Calculated properties

| Compound | Case | Theory | Remark | Thermochemical threshold at 0 K [eV] |
|---|---|---|---|---|
| the gas-phase dissociative ionization e⁻ + WO2S → WOS⁺ + O + 2 e⁻ | - | PBE0-D3(BJ)//ωB97X-D3(BJ) | not checked against measurements | 14.59 |
| dissociative electron attachment to gas-phase RuO3 yielding O⁻ and RuO2 | - | r2SCAN-D4//ωB97X-D3(BJ) | not checked against measurements | 3.54 |
| electron-induced loss of a singly charged chlorine cation from gas-phase C2HCl3 leaving neutral CCl2CH and 2 free electrons | parent molecule: trichloroethylene | CCSD(T)//ωB97X-D3(BJ) | - | 16.90 |
| gas-phase DI process e⁻ + SiCl3(O2CH) → 2e⁻ + SiCl3⁺ + O2CH | - | PBE0-D3(BJ)//ωB97X-D3(BJ) | not checked against measurements | 12.67 |
| gas-phase ion-pair formation e⁻ + InEt(hmds) → In(hmds)⁻ + C2H5⁺ + e⁻ | hmds: bis(trimethylsilyl)amido | B2GP-PLYP-D3(BJ)//ωB97X-D3(BJ) | not checked against measurements | 8.22 |
| gas-phase dissociative ionization e⁻ + Ge(OH)(acac) → Ge(OH) + acac⁺ (rearranged) + 2 e⁻ | acac: acetylacetonato | PBE0-D3(BJ)//ωB97X-D3(BJ) | not checked against measurements | 12.37 |
| gas-phase DI channel e⁻ + SeF5 → 2e⁻ + SeF4⁺ + F | - | ωB97M-V//ωB97X-D3(BJ) | not checked against measurements | 13.61 |
| gas-phase DI process e⁻ + MoH(CO)2 → 2e⁻ + MoH(CO)⁺ + CO | - | r2SCAN-D4//ωB97X-D3(BJ) | not checked against measurements | 9.29 |
| gas-phase dissociative ionization e⁻ + Si(SiMe3)F3 → SiF3⁺ + SiMe3 + 2 e⁻ | - | B2GP-PLYP-D3(BJ)//ωB97X-D3(BJ) | not checked against measurements | 12.81 |
| the gas-phase ion-pair formation e⁻ + SiCl3(SH) → SiCl3⁺ + SH⁻ + e⁻ | - | PBE0-D3(BJ)//ωB97X-D3(BJ) | not checked against measurements | 9.47 |
| gas-phase negative ion formation via e⁻ + IrCl3(NH2) → IrCl2(NH2)⁻ + Cl | - | ωB97M-V//ωB97X-D3(BJ) | not checked against measurements | -0.15 |
| gas-phase dissociative ionization e⁻ + dmap → CH2NMe2⁺ + MeCHO + 2 e⁻ | parent molecule: 1-dimethylamino-2-propoxyl radical | B2GP-PLYP-D3(BJ)//ωB97X-D3(BJ) | not checked against measurements | 5.29 |
| gas-phase dissociative electron attachment e⁻ + MeCH=NH → HCNH⁻ + CH3 | parent molecule: ethanimine | CCSD(T)//ωB97X-D3(BJ) | not checked against measurements | 3.40 |
| dissociative electron attachment to gas-phase TiFCl2 yielding Cl⁻ and TiFCl | - | B2GP-PLYP-D3(BJ)//ωB97X-D3(BJ) | not checked against measurements | 1.15 |
| the gas-phase dissociative electron attachment e⁻ + MoO(OEt) → MoO⁻ + OEt | - | CCSD(T)//ωB97X-D3(BJ) | not checked against measurements; some of this molecule's thresholds have a large triples correction; a ground state's spin is unsure; a structure keeps a stray imaginary mode | 3.40 |
| gas-phase ion-pair dissociation e⁻ + Mo(CF3)Cl5 → Mo(CF3)Cl4⁺ (rearranged) + Cl⁻ + e⁻ | - | r2SCAN-D4//ωB97X-D3(BJ) | not checked against measurements | 6.67 |